Calculated properties

When the (110) surface of VNbO4 in I41md (7.0 Å film) is calculated with DFT (PBEsol), the E_vac − EF is 5.3 eV.
We ran DFT (PBE) on the (11-20) surface of TaNbFe4Al2 in R-3m (6.3 Å film) (remark: doubtful) and found that its E_vac − EF is 4.6 eV.
We ran r2SCAN meta-GGA on a (110) slab of LaAu2 (≈8 Å thick, Au → In substitution at the outermost Au sites) and found that its E_vac − EF is 3.5 eV.
We ran DFT-LDA on the (001) surface plane of triclinic RuP4 (film 4.7 angstroms in thickness) (remark: doubtful) and found that its E_vac − EF is 5.0 eV.